Computed values

The coherent twin interface on the (111) plane in SiC (silicon carbide) (space group F4̄3m) (a rotation twin, under 3% tensile strain along the plane's normal, counting the work against that constant stress, repeated every 36 Å) was studied in TASK on r²SCAN geometries (remark: not checked against measurements; a shift away from the gap comes only from the repetition; not converged with the faults' spacing), where its calculated BGN equals -0.057 eV, its valence band edge shift with respect to the perfect crystal equals 0.014 eV and its E_CBM − E_CBM(perfect crystal) equals 0.071 eV. Within r2SCAN, the I2 stacking fault on (0001) in BeO (space group P63mc) (under 3% tensile strain along the plane's normal, counting the work against that constant stress, repeated every 50 Å) (remark: not checked against measurements) is found to have a calculated BGN of 0.066 eV, a valence band edge shift with respect to the perfect crystal of 0.045 eV and an E_CBM − E_CBM(perfect crystal) of -0.021 eV. The coherent twin interface on the (111) plane in GaP (gallium phosphide) (space group F4̄3m) (a rotation twin, under 2% compressive biaxial strain in the plane, repeated every 35 Å) was studied in r2SCAN (remark: not checked against measurements; a shift away from the gap comes only from the repetition), where its calculated BGN equals -0.019 eV, its valence band edge shift with respect to the perfect crystal equals 0.012 eV and its E_CBM − E_CBM(perfect crystal) equals 0.030 eV. The T2 (I3) stacking fault on (0001) in ZnS (zinc sulfide) (space group P6₃mc) (repeated every 50 Å) was studied in TASK on r²SCAN geometries (remark: not checked against measurements), where its calculated BGN equals 0.018 eV, its valence band edge shift with respect to the perfect crystal equals 0.000 eV and its E_CBM − E_CBM(perfect crystal) equals -0.018 eV. The extrinsic stacking fault (ESF) on (111) in ZnTe (zinc telluride) (space group F4̄3m) (repeated every 57 Å) was studied in r2SCAN (remark: not checked against measurements; a shift away from the gap comes only from the repetition), where its calculated BGN equals 0.000 eV, its valence band edge shift with respect to the perfect crystal equals 0.008 eV and its E_CBM − E_CBM(perfect crystal) equals 0.008 eV. The inversion domain boundary of the type IDB* on (10-10) in CdS (space group P63mc) (after sliding sideways from the ideal structure, under 2% compressive biaxial strain in the plane, repeated every 30 Å) was studied in HSE06 on r²SCAN geometries (remark: not checked against measurements; a shift away from the gap comes only from the repetition), where its calculated BGN equals -0.004 eV, its valence band edge shift with respect to the perfect crystal equals 0.008 eV and its E_CBM − E_CBM(perfect crystal) equals 0.011 eV. Within TASK on r²SCAN geometries, the inversion domain boundary of the type IDB* on (11-20) in InAs (space group P63mc) (repeated every 30 Å) (remark: not checked against measurements; a shift away from the gap comes only from the repetition) is found to have a calculated BGN of -0.036 eV, a valence band edge shift with respect to the perfect crystal of -0.007 eV and an E_CBM − E_CBM(perfect crystal) of 0.029 eV. The coherent twin interface on the (111) plane in AlSb (aluminum antimonide) (space group F4̄3m) (a rotation twin, under 3% tensile strain along the plane's normal, counting the work against that constant stress, repeated every 36 Å) was studied in TASK on r²SCAN geometries (remark: not checked against measurements; a shift away from the gap comes only from the repetition), where its calculated BGN equals -0.016 eV, its valence band edge shift with respect to the perfect crystal equals 0.010 eV and its E_CBM − E_CBM(perfect crystal) equals 0.026 eV. The intrinsic I2 fault on the (0001) plane in GaAs (gallium arsenide) (space group P6₃mc) (repeated every 53 Å) was studied in r2SCAN (remark: not checked against measurements; a shift away from the gap comes only from the repetition), where its calculated BGN equals 0.003 eV, its valence band edge shift with respect to the perfect crystal equals -0.008 eV and its E_CBM − E_CBM(perfect crystal) equals -0.011 eV. Within HSE06 on r²SCAN geometries, the intrinsic stacking fault (ISF) on (111) in Ge (germanium) (space group Fd3̄m) (under 2% tensile biaxial strain in the plane, repeated every 46 Å) (remark: not checked against measurements; the cell has little or no gap; a shift away from the gap comes only from the repetition) is found to have a calculated BGN of 0.129 eV, a valence band edge shift with respect to the perfect crystal of -0.006 eV and an E_CBM − E_CBM(perfect crystal) of -0.135 eV. The intrinsic stacking fault (ISF) on (111) in AlN (aluminum nitride) (space group F4̄3m) (repeated every 50 Å) was studied in HSE06 on r²SCAN geometries, where its calculated BGN equals 0.163 eV, its valence band edge shift with respect to the perfect crystal equals 0.140 eV, its E_CBM − E_CBM(perfect crystal) equals -0.023 eV and its calculated band gap of the perfect crystal equals 4.544 eV. The I2 stacking fault on (0001) in ZnO (space group P63mc) (under 3% compressive strain along the plane's normal, counting the work against that constant stress, repeated every 51 Å) was studied in HSE06 on r²SCAN geometries (remark: not checked against measurements), where its calculated BGN equals 0.103 eV, its valence band edge shift with respect to the perfect crystal equals 0.059 eV, its E_CBM − E_CBM(perfect crystal) equals -0.044 eV and its calculated band gap of the perfect crystal equals 2.648 eV. Within r2SCAN, the intrinsic stacking fault on (111) in BN (space group F-43m) (under 3% tensile strain along the plane's normal, counting the work against that constant stress, repeated every 49 Å) (remark: not checked against measurements; a shift away from the gap comes only from the repetition) is found to have a calculated BGN of -0.003 eV, a valence band edge shift with respect to the perfect crystal of 0.032 eV and an E_CBM − E_CBM(perfect crystal) of 0.036 eV.